{"formula": "amorphous Ga-Zn oxide (Ga:Zn = 1:5)", "case": "Zn atom (bonded to 4 O; 3.63 Å from the defect) at an O vacancy holding two H (charge 0; as two H on metals; the missing O was bonded to 1 Ga and 3 Zn; nearest metals Ga at 1.6 Å, Zn at 2.1 Å, Zn at 2.2 Å, Zn at 3.0 Å and Zn at 3.5 Å)", "xc": "r²SCAN", "remark": "such values missed their lab check; a learned potential made the glass; includes a lasting rearrangement of the glass", "nuclear quadrupole coupling constant C_Q of ⁶⁷Zn [MHz]": 25.1, "η (EFG)": 0.23}
{"formula": "amorphous phase of InGaZnO4 (3 K/ps quench)", "case": "Zn atom (bonded to 4 O; 3.59 Å from the defect) at an O vacancy holding one H (charge +1; as H on metal; the missing O was bonded to 1 In, 1 Ga and 1 Zn; nearest metals Zn at 1.8 Å, In at 2.0 Å, Ga at 2.5 Å, Ga at 3.3 Å and In at 3.7 Å)", "xc": "LAK on r2SCAN geometries", "remark": "such values missed their lab check; a learned potential made the glass", "nuclear quadrupole coupling constant C_Q of ⁶⁷Zn [MHz]": 22.8}
{"formula": "amorphous In-Zn-O with In:Zn = 1:2", "case": "Zn atom (bonded to 5 O; 3.56 Å from the defect) at interstitial H (charge -1; as a hydroxyl; nearest metals In at 2.5 Å, In at 2.6 Å, In at 2.8 Å, In at 2.9 Å and In at 3.3 Å)", "xc": "HSE06 on r2SCAN geometries", "remark": "such values missed their lab check; a learned potential made the glass; metals trap two of the electrons, and in HSE06 such forms are almost never as stable as charge +1; includes a lasting rearrangement of the glass", "nuclear quadrupole coupling constant C_Q of ⁶⁷Zn [MHz]": 11.9}
{"formula": "amorphous In-Zn oxide (In:Zn = 1:5)", "case": "Zn atom (with a share of the trapped electrons; neighbours O at 2.05, 2.08 and 2.34 Å; H at 2.16 Å; nearest metal Zn at 2.52 Å; 1.7 Å from the defect) at an O vacancy holding one H (charge -1; as H on metal; the missing O was bonded to 1 In and 3 Zn; nearest metals Zn at 1.7 Å, Zn at 1.9 Å, In at 2.1 Å, Zn at 2.6 Å and Zn at 2.9 Å)", "xc": "LAK on r2SCAN geometries", "remark": "such values missed their lab check; a learned potential made the glass; it may ionize in a larger cell; metals trap two of the electrons, and in HSE06 such forms are almost never as stable as charge +1; the sign means little, as η is near 1", "nuclear quadrupole coupling constant C_Q of ⁶⁷Zn [MHz]": -20.2, "η (EFG)": 0.88}
{"formula": "amorphous Ga-Zn-O with Ga:Zn = 1:2", "case": "Zn atom (neighbours O at 1.87, 1.88 and 1.99 Å; nearest metal Zn at 2.84 Å; 2.83 Å from the defect) at an O vacancy (charge +2; the missing O was bonded to 2 Ga and 1 Zn; nearest metals Zn at 2.8 Å, Ga at 2.9 Å, Ga at 3.0 Å, Zn at 3.0 Å and Ga at 3.3 Å)", "xc": "r²SCAN", "remark": "such values missed their lab check; a learned potential made the glass; includes a lasting rearrangement of the glass", "nuclear quadrupole coupling constant C_Q of ⁶⁷Zn [MHz]": 52.2, "η (EFG)": 0.51}
{"formula": "amorphous In-Zn oxide (In:Zn = 1:1)", "case": "Zn atom (bonded to 4 O at 1.89 to 2.09 Å), defect-free, quenched sample 7", "xc": "LAK on r2SCAN geometries", "remark": "such values missed their lab check; a learned potential made the glass", "nuclear quadrupole coupling constant C_Q of ⁶⁷Zn [MHz]": 28.5}
{"formula": "amorphous oxide with a metal composition of In:Ga:Zn = 2:1:3", "case": "Zn atom (bonded to 4 O; 3.94 Å from the defect) at an O vacancy (charge 0; the missing O was bonded to 3 In; nearest metals In at 1.9 Å, In at 2.0 Å, In at 2.6 Å, Ga at 2.7 Å and Ga at 3.2 Å)", "xc": "HSE06 on r2SCAN geometries", "remark": "such values missed their lab check; a learned potential made the glass", "nuclear quadrupole coupling constant C_Q of ⁶⁷Zn [MHz]": 12.3}
{"formula": "amorphous oxide with a metal composition of In:Ga:Zn = 5:1:6", "case": "Zn atom (neighbours O at 1.91, 1.93, 1.95 and 2.05 Å; nearest metal Ga at 3.00 Å; 3.68 Å from the defect) at interstitial H (charge +1; as a hydroxyl; nearest metals Zn at 2.4 Å, Ga at 2.5 Å, In at 2.7 Å, In at 2.7 Å and In at 3.0 Å)", "xc": "LAK on r2SCAN geometries", "remark": "such values missed their lab check; a learned potential made the glass; includes a lasting rearrangement of the glass", "nuclear quadrupole coupling constant C_Q of ⁶⁷Zn [MHz]": 20.3, "η (EFG)": 0.43}
{"formula": "amorphous In-Zn-O with In:Zn = 1:3", "case": "Zn atom (bonded to 4 O at 1.93 to 1.98 Å), defect-free, quenched sample 6", "xc": "LAK on r2SCAN geometries", "remark": "such values missed their lab check; a learned potential made the glass", "nuclear quadrupole coupling constant C_Q of ⁶⁷Zn [MHz]": 15.5}
{"formula": "amorphous Ga-Zn-O with Ga:Zn = 2:1", "case": "Zn atom (with a share of the trapped electrons; neighbours O at 2.05, 2.05 and 2.09 Å; nearest metal Ga at 2.54 Å; 2.11 Å from the defect) at an O vacancy holding one H (charge -1; as H on metal; the missing O was bonded to 2 Ga and 2 Zn; nearest metals Ga at 1.8 Å, Zn at 2.1 Å, Zn at 2.1 Å, Ga at 2.4 Å and Ga at 3.3 Å)", "xc": "LAK on r2SCAN geometries", "remark": "such values missed their lab check; a learned potential made the glass; metals trap two of the electrons; includes a lasting rearrangement of the glass", "nuclear quadrupole coupling constant C_Q of ⁶⁷Zn [MHz]": -13.5, "η (EFG)": 0.48}
{"formula": "amorphous oxide with a metal composition of In:Ga:Zn = 1:3:6", "case": "Zn atom (bonded to 4 O and 1 H; to 4 O without the defect; 1.93 Å from the defect) at interstitial H (charge -1; as H on metal; nearest metals Zn at 1.7 Å, Zn at 1.8 Å, Zn at 1.9 Å, Zn at 2.4 Å and Ga at 3.1 Å)", "xc": "HSE06 on r2SCAN geometries", "remark": "such values missed their lab check; a learned potential made the glass; usually not the lowest form at this charge; includes a lasting rearrangement of the glass", "nuclear quadrupole coupling constant C_Q of ⁶⁷Zn [MHz]": -7.4}
{"formula": "amorphous In-Ga-Zn oxide (In:Ga:Zn = 1:2:1)", "case": "Zn atom (bonded to 4 O; 3.09 Å from the defect) at an O vacancy (charge 0; the missing O was bonded to 1 In and 2 Ga; nearest metals Ga at 1.6 Å, Ga at 1.6 Å, In at 2.9 Å, Ga at 3.1 Å and Zn at 3.1 Å)", "xc": "HSE06 on r2SCAN geometries", "remark": "such values missed their lab check; a learned potential made the glass", "nuclear quadrupole coupling constant C_Q of ⁶⁷Zn [MHz]": -30.3}
{"formula": "amorphous In-Zn-O with In:Zn = 2:1", "case": "Zn atom (bonded to 4 O at 1.87 to 2.06 Å), defect-free, quenched sample 6", "xc": "r2SCAN with semicore states", "remark": "such values missed their lab check; a learned potential made the glass", "nuclear quadrupole coupling constant C_Q of ⁶⁷Zn [MHz]": 22.6}
{"formula": "amorphous In-Ga-Zn oxide (In:Ga:Zn = 5:1:3)", "case": "Zn atom (bonded to 5 O; to 4 O without the defect; 3.79 Å from the defect) at an O vacancy holding one H (charge -1; as H on metal; the missing O was bonded to 2 In and 2 Zn; nearest metals In at 1.7 Å, In at 2.0 Å, Zn at 2.3 Å, Zn at 2.9 Å and Ga at 3.6 Å)", "xc": "r²SCAN", "remark": "such values missed their lab check; a learned potential made the glass; it may ionize in a larger cell; metals trap two of the electrons, and in HSE06 such forms are almost never as stable as charge +1", "nuclear quadrupole coupling constant C_Q of ⁶⁷Zn [MHz]": -16.7, "η (EFG)": 0.85}
{"formula": "amorphous oxide with a metal composition of In:Ga:Zn = 10:1:1", "case": "Zn atom (bonded to 4 O; 3.68 Å from the defect) at an O vacancy (charge 0; the missing O was bonded to 3 In and 1 Zn; nearest metals In at 2.1 Å, In at 2.1 Å, Zn at 2.6 Å, In at 2.9 Å and Zn at 3.7 Å)", "xc": "HSE06 on r2SCAN geometries", "remark": "such values missed their lab check; a learned potential made the glass", "nuclear quadrupole coupling constant C_Q of ⁶⁷Zn [MHz]": 22.6}
{"formula": "amorphous oxide with a metal composition of In:Ga:Zn = 3:2:1", "case": "Zn atom (bonded to 5 O; 2.35 Å from the defect) at interstitial H (charge -1; as a hydroxyl; nearest metals Zn at 2.2 Å, Zn at 2.4 Å, Zn at 2.5 Å, In at 3.0 Å and In at 3.1 Å)", "xc": "LAK on r2SCAN geometries", "remark": "such values missed their lab check; a learned potential made the glass; the structure isn't a minimum in HSE06; it may ionize in a larger cell; metals trap two of the electrons, and in HSE06 such forms are almost never as stable as charge +1", "nuclear quadrupole coupling constant C_Q of ⁶⁷Zn [MHz]": 16.2}